Ge1 Se1 Te1 (P2₁/m) / r²SCAN+rVV10 / elastic constant C46 17.3 GPa
Au1 Nb1 Pt1 (Cmcm) / r2SCAN / elastic constant C11 383 GPa / elastic constant C12 166 GPa / elastic constant C13 118 GPa / elastic constant C22 344 GPa / elastic constant C23 154 GPa / elastic constant C33 394 GPa
La3Ga5NbO14 (C2) / r2SCAN (remark: elastically unstable) / elastic constant C11 187 GPa / elastic constant C12 95.5 GPa / elastic constant C13 99.6 GPa / elastic constant C22 179 GPa / elastic constant C23 107 GPa / elastic constant C33 259 GPa
La₂(HPO₃)₃·2H₂O (P-1) / r2SCAN / elastic constant C45 2.4 GPa / elastic constant C46 3.3 GPa / elastic constant C56 -2.1 GPa